Formula & Space group & Case & Theory & Remark & Result \\
\hline
amorphous oxide of In and Zn in the atomic ratio 5:1 & - & O atom (bonded to 2 In and 2 Zn; 3.16 Å from the defect) at an O vacancy holding one H (charge -1; as H on metal; the missing O was bonded to 3 In; nearest metals In at 1.9 Å, In at 2.0 Å, In at 2.4 Å, In at 2.7 Å and Zn at 4.0 Å) & DFT (r2SCAN) & such values missed their lab check; a learned potential made the glass; the structure isn't a minimum in HSE06; it may ionize in a larger cell; metals trap two of the electrons, and in HSE06 such forms are almost never as stable as charge +1 & quadrupole coupling C_Q of ¹⁷O -2.42 MHz; field-gradient asymmetry η 0.13 \\
clean vicinal Si(001)-2×1 with rebonded SB steps & - & reaction SbH3(g) → SbH2* + H* (dissociative adsorption) at two neighbouring rebonded atoms at a step's foot (bare Si and bare Si), periodic surface cell, 4.73 nm² & r2SCAN+rVV10 & a structure isn't fully relaxed; the steps were kept buckled, though a level form with spins is lower in some methods & zero-point correction to the reaction energy (from the separated reactants to the product) 0.09 eV \\
diamond (carbon) & - & Niᵢ & r2SCAN with HSE06 band edges & a lower state may be missing; less sure for a partly filled d or f shell; the host's gap may be too narrow & transition level above valence band (+1/0) 0.76 eV; transition level below conduction band (+1/0) 4.54 eV \\
layer of (100)-oriented o-Hf₀.₅Zr₀.₅O₂ with an amorphous Al₂O₃ underlayer & - & Zr atom (bonded to 7 O at 2.04 to 2.33 Å; 6.4 Å into the orthorhombic Hf0.5Zr0.5O2 from the interface) in a stack & PBEsol ΔSCF on HSE06 geometries & atoms' shifts narrowly missed their lab check; one small model of the interface; the alloy is an ordered stand-in & core-level Zr 3d binding-energy shift (relative to the mean line inside the orthorhombic Hf0.5Zr0.5O2) 0.03 eV; initial-state part of the Zr 3d shift (relative to the mean line inside the orthorhombic Hf0.5Zr0.5O2) 0.03 eV; final-state (screening) part of the Zr 3d shift (relative to the mean line inside the orthorhombic Hf0.5Zr0.5O2) 0.00 eV \\
wurtzite zinc monoxide & P6₃mc, #186 & Se_O, charge +1, spin 1/2, about C1 symmetry, nucleus: O with 4 Zn at 1.93 to 2.02 Å, 3.21 Å from the atom with the most spin & PBEsol on HSE06 geometries & - & isotropic ¹⁷O hyperfine coupling a -6.54 MHz; axial ¹⁷O hyperfine coupling b (A∥ = a + 2b) -10.3 MHz; quadrupole coupling eQVzz/h of ¹⁷O -1.09 MHz; net spin on the atom (in its Voronoi cell) 0.065 electrons \\
a-AlN & - & reaction Al-N + H2O → Al-OH + H-N of one molecule with one Al-N bond, attack at the Al of one AlN4 unit, 1.87 Å bond taken as typical, leaving N shared by 3 Al at 110° and 114° to this bond & PBE0-D3(BJ) on r2SCAN+rVV10 geometries & a learned potential made the glass; the molecule falls apart with no barrier; the attacked bond doesn't fully break & computed gap of the cell at Γ (in the product) 4.54 eV \\
V_O filled by one H in amorphous Ga-Zn-O, Ga:Zn = 2:1 & - & EF at the conduction band edge, referenced to half the total energies of O₂ and H₂ & HISS & a learned potential made the glass; not checked against measurements; some of its traps are shallow in r2SCAN, and may ionise in a larger cell & standard deviation over sites of the formation energy (charge -1) 0.52 eV \\
reaction cyclo[CH(SiI2)CHCHCHCH]* → cyclo[CH(SiI)CHCHCHCH]* + I* on Si-terminated TiSi(210) (axes b < c < a) & - & - & RPBE//rev-vdW-DF2 & not checked against measurements & reaction energy (each species adsorbed separately) -0.37 eV \\
reaction AlH(EtCp)* → AlH* + (EtCp)* on Al/Co-terminated CoAl(110) & - & - & rev-vdW-DF2 & this method missed its lab check; no saddle, and the path may rise further & energy of the proposed path's top above the adsorbed reactant 0.76 eV \\
alpha-quartz silicon(IV) oxide & P3₂21, #154 & As_Si, total spin moment of 1 μB in the 0 charge state and 0 μB in the -1 charge state & HISS & one charge is never the lowest (negative U); such values missed their lab check & relaxation energy (charge 0, from the geometry of charge -1) 1.70 eV; Huang Rhys factor (charge 0, from the geometry of charge -1) 44; effective phonon energy (charge 0, along the 0/-1 configuration coordinate) 33 meV; relaxation energy (charge -1, from the geometry of charge 0) 2.00 eV; Huang Rhys factor (charge -1, from the geometry of charge 0) 47; effective phonon energy (charge -1, along the 0/-1 configuration coordinate) 37 meV \\
amorphous oxide of In and Zn in the atomic ratio 1:1 & - & O atom (bonded to 3 In and 1 Zn; to 2 In and 1 Zn without the defect; 3.49 Å from the defect) at interstitial H (charge +1; as a hydroxyl; nearest metals In at 2.6 Å, In at 2.6 Å, In at 2.7 Å, In at 2.8 Å and In at 2.8 Å) & DFT (r2SCAN) & such values missed their lab check; a learned potential made the glass; includes a lasting rearrangement of the glass & quadrupole coupling C_Q of ¹⁷O 2.64 MHz; field-gradient asymmetry η 0.80 \\
H-covered InP(110) at a coverage of 5.4 H atoms/nm², starting from the clean surface & - & 1.47 nm^2 surface supercell & r2SCAN+rVV10 & from a provisional projection & mean ICOHP of the intact back bonds to In before the modification (surface P bonded to 1 H of the added atoms) -4.80 eV; mean ICOHP of the intact back bonds to In after the modification (surface P bonded to 1 H of the added atoms) -4.17 eV \\
gaseous SiF3(acac) & - & name: (acetylacetonato)trifluorosilane & ωB97X-D3(BJ) & - & Hirshfeld charge on the Si atom 0.55 e; least positive Hirshfeld charge on one F atom -0.25 e; most positive Hirshfeld charge on one F atom -0.21 e; Hirshfeld charge on the acetylacetonato ligand 0.12 e \\
gas-phase EI fragmentation pathway NbF₅(C₂H₄) + e⁻ → [NbF₅]⁺ + C₂H₄ + 2e⁻ & - & - & ωB97M-V//ωB97X-D3(BJ) & not checked against measurements & thermochemical threshold energy at 0 K 13.59 eV \\
gas-phase ion-pair formation e⁻ + HF → F⁻ + H⁺ + e⁻ & - & - & PBE0-D3(BJ)//ωB97X-D3(BJ) & not checked against measurements & thermochemical threshold energy at 0 K 16.04 eV \\
monoclinic zirconium oxide & P2₁/c, #14 & La_Zr, charge +1, spin 1, about C1 symmetry, nucleus: Zr with 7 O at 2.05 to 2.21 Å, 2.05 Å from the atom with the most spin & PBEsol on HSE06 geometries & a lower, rearranged state exists; the isotropic part lacks core polarization & axial ⁹¹Zr hyperfine coupling b (A∥ = a + 2b) -0.20 MHz \\
hydroxylated α-Al₂O₃(0001) with a bridging OH density of 15.3 nm⁻² & - & band of the O-H stretch of weakly hydrogen-bonded OH bonded to two Al (3 modes per cell) at the reacting site before the step O-H* + O-HfCl3* → (O)2HfCl2* + HCl (earlier: HfCl4 binds at O-H and loses Cl as HCl), supercell cross-section 1.4 nm² & rev-vdW-DF2 & - & mean length of the stretching bonds 0.976 Å \\
interstitially incorporated Al in amorphous CaMgSi₂O₆ & - & q = 0, mean over supercells & DFT (r2SCAN) & a learned potential made the glass; charge or spin leaves the guest in some cells & Bader charge of Al (at the start of migration) 2.58 e; net spin moment (at the start of migration) 1 μB; distance from Al to its nearest atom (at the start of migration) 1.71 Å; strain energy of the glass (at the start of migration) 11.82 eV \\
pristine tungsten (110) substrate & - & C atom (in C6H15NSi; bonded to 2 H and C, and to 2 W of the surface) of reacted SiH3(NiPr2) (split into C6H16NSi (on W) and H (on W)), surface concentration Γ = 0.88 nm⁻² & r2SCAN ΔSCF on r2SCAN+rVV10 geometries & not checked against measurements; other products may be lower & core-level C 1s binding-energy shift (relative to C bonded to 3 H and C in gaseous SiH3(NiPr2), after adding the adsorbate-free surface's work function) -1.38 eV; initial-state part of the C 1s shift (relative to C bonded to 3 H and C in gaseous SiH3(NiPr2), after adding the adsorbate-free surface's work function) 1.92 eV; final-state (screening) part of the C 1s shift (relative to C bonded to 3 H and C in gaseous SiH3(NiPr2), after adding the adsorbate-free surface's work function) -3.30 eV \\
gas-phase dissociative ionization e⁻ + BCl3(OMe2) → BCl2(OMe2)⁺ + Cl + 2 e⁻ & - & - & CCSD(T)//ωB97X-D3(BJ) & not checked against measurements & thermochemical threshold energy at 0 K 10.14 eV \\
cyclo[CH2CH2CH2CH2CH] adsorbed on Al/Ni-terminated NiAl(110) & - & - & rev-vdW-DF2 & - & shortest bond from adsorbate C to surface Al 2.07 Å; longest C-C bond length within the adsorbate 1.55 Å \\
β-Si3N4 & P63/m & Pb on Si's site, net spin 1 μB at charge -1 and 0 μB at charge -2 & hybrid DFT (HSE06) & one charge is never the lowest (negative U); it has rearranged away from the named sites; such values missed their lab check & relaxation energy (charge -1, from the geometry of charge -2) 1.06 eV; relaxation energy (charge -2, from the geometry of charge -1) 2.85 eV \\
IrH₂ + Cl⁻ channel of DEA to gaseous IrH₂Cl & - & - & CCSD(T)//ωB97X-D3(BJ) & not checked against measurements & thermochemical threshold energy at 0 K -0.14 eV \\
wurtzite GaN with Sc on 25% of the cation sites & - & (0001) film at +3% biaxial strain, one quasi-random Ga36Sc12N48 cell, single domain & DFT (r2SCAN) & not checked against measurements & elastic constant C11 265 GPa; elastic constant C12 108 GPa; elastic constant C13 105 GPa; elastic constant C33 211 GPa; elastic constant C44 93 GPa \\
the gas-phase reaction SnFCl3 → SnFCl2 + Cl & - & - & a collision-limit estimate on ωB97M-V//PBE0-D3(BJ) & not checked against measurements & log10 of an upper bound on the high-pressure rate constant in s⁻¹ (200 °C) -21.1; log10 of an upper bound on the high-pressure rate constant in s⁻¹ (300 °C) -14.4; log10 of an upper bound on the high-pressure rate constant in s⁻¹ (400 °C) -9.6 \\
zinc-blende gallium monoarsenide & F-43m, #216 & V_As-Hᵢ pair, most stable configuration of each charge state & DFT (r2SCAN) & - & lowest principal value of the elastic dipole (positive if it expands the crystal) (charge 0) -12.9 eV; middle principal value of the elastic dipole (positive if it expands the crystal) (charge 0) -3.3 eV; highest principal value of the elastic dipole (positive if it expands the crystal) (charge 0) 3.1 eV \\
melt-quenched amorphous InGaZnO₄ (quench rate 3 K/ps) & - & O atom (bonded to 1 In, 1 Ga and 1 Zn; 2.78 Å from the defect) at an O vacancy (charge +2; the missing O was bonded to 2 In, 1 Ga and 1 Zn; nearest metals Zn at 2.0 Å, In at 2.4 Å, Ga at 2.6 Å, In at 2.8 Å and Zn at 3.2 Å) & DFT (r2SCAN) & such values missed their lab check; a learned potential made the glass & quadrupole coupling C_Q of ¹⁷O 4.22 MHz; field-gradient asymmetry η 0.29 \\
CH₃N(C)CHCN(C)CH₃(ads) on Co(0001) & - & - & rev-vdW-DF2 & this method missed its lab check & formation energy (against CH4(g), NH3(g) and H2(g)) 7.23 eV \\
gas-phase EI fragmentation pathway PH₂(OH) + e⁻ → [PH₂]⁺ + OH + 2e⁻ & - & - & CCSD(T)//ωB97X-D3(BJ) & not checked against measurements & thermochemical threshold energy at 0 K 13.54 eV \\
Pca2₁ ZrO₂ with Sc on 3.12% and Ta on 3.12% of the cation sites & - & fully relaxed (zero stress), one Zr₃₀ScTaO₆₄ SQS realization, single ferroelectric domain, Voigt axes 1 ∥ long lattice vector and 3 ∥ P counted from fluorite & DFT (PBEsol) & not checked against measurements & piezoelectric constant e33 -1.54 C/m²; piezoelectric constant e31 -1.65 C/m²; piezoelectric constant e32 -1.80 C/m²; piezoelectric constant e15 -0.28 C/m²; piezoelectric constant e24 0.78 C/m² \\
Cl solute atom at the [1-10]-axis Σ11 symmetric tilt CSL boundary on the (113) plane of fcc Rh & - & Rh-site substitution, d = 1.3 Å from the GB plane, GB area per solute 0.84 nm² & DFT (r2SCAN) & this method missed its lab check & segregation energy from a substitutional site in bulk Rh (negative if bound) -0.82 eV \\
free pair of neutral ruthenium and xenon atoms & - & Φ = V/VC, with VC the bare-nucleus Coulomb repulsion, lowest electronic state found & scalar-relativistic r2SCAN & not checked against measurements & screening function (0.35 Å apart) 0.0913; screening function (0.4 Å apart) 0.0721; screening function (0.45 Å apart) 0.0586; screening function (0.5 Å apart) 0.0484; screening function (0.6 Å apart) 0.0332; screening function (0.7 Å apart) 0.0224 \\